Simulation summary

Formula  Case  Functional  Remark  Result
SiOCH, modeled as methylated amorphous SiO$_2$ with 2.8 Si-CH$_3$ and 1.4 OH per nm²  reaction O-H* + HfCl4 → O-HfCl3* + HCl at a full inhibitor layer of acetic acid (bound by AcOH + OH* → C2H3O2* + H2O; 0.7 per nm²), 1.45 nm² cell  ωB97M-V//r2SCAN+rVV10  not checked against measurements; one patch of a glass that a learned potential made; the slab may have a lower form  TS energy relative to separated reactants 0.27 eV; activation barrier from the adsorbed state 1.33 eV; change in transition-state energy on inhibition, inhibited minus uninhibited, most favourable site on each surface 0.50 eV; reaction energy from the separated reactants to the adsorbed products -0.01 eV; reaction energy from the separated reactants to the separated products 0.23 eV
clean Ru(0001)  reaction HfI4 → HfI3* + I* at a full inhibitor layer of ethanol (bound by EtOH → C2H5O* + ½ H2; 5.7 per nm²), less one molecule per cell,, 1.57 nm² cell  optB88-vdW//r2SCAN+rVV10  not checked against measurements; the inhibitors move aside, over an unknown barrier; the top may be a constrained point on the way into the layer  TS energy relative to separated reactants -0.65 eV; change in transition-state energy on inhibition, inhibited minus uninhibited, most favourable site on each surface 3.99 eV